Q: What does r2SCAN+rVV10 give for BP(110) on top of BaSe(100), fit 2?
A: The work of separation W_sep is 0.506 J/m2, the smallest cross-interface atomic separation is 2.18 angstrom and the interface dipole barrier is 1.54 eV.

Task: estimate the r2SCAN+rVV10 result for CuAl2(101) on top of NdTe(100).
Answer: work of separation W_sep 1.27 J/m2, smallest cross-interface atomic separation 2.86 angstrom and work function difference (film minus the substrate) 1.59 eV

Q: What does r2SCAN+rVV10 give for Si(100) on top of MgSe(100)?
A: The work of separation W_sep is 0.826 J/m2, the smallest cross-interface atomic separation is 2.72 angstrom and the interface dipole barrier is 1.33 eV.

Q: What does r2SCAN+rVV10 give for Co3O4(100) on top of CaGeN2(001)?
A: The work of separation W_sep is 2.84 J/m2, the smallest cross-interface atomic separation is 1.75 angstrom and the interface dipole barrier is 1.75 eV.

Q: What does r2SCAN+rVV10 give for V6C5(0001) on top of Cu(111)?
A: The work of separation W_sep is 4.04 J/m2, the smallest cross-interface atomic separation is 1.94 angstrom and the work function difference (film minus the substrate) is 0.576 eV.

Q: What does r2SCAN+rVV10 give for bilayer CdSeO3(H2O)?
A: The ideal work of separation is 0.242 J/m2, the interlayer shear force constant per unit area is 19.7 GPa/nm and the vertical distance between the layers' facing surface atoms is 2.29 angstrom.

Task: estimate the r2SCAN+rVV10 result for WS2(0001) on top of CaHCl(001).
Answer: work of separation W_sep 0.237 J/m2, smallest cross-interface atomic separation 3.42 angstrom and interface dipole barrier 0.0403 eV

Q: What does r2SCAN+rVV10 give for cubic La2O3(110) on top of BaMg2Bi2(10-11)?
A: The work of separation W_sep is 1.06 J/m2, the smallest cross-interface atomic separation is 1.95 angstrom and the interface dipole barrier is -1.91 eV.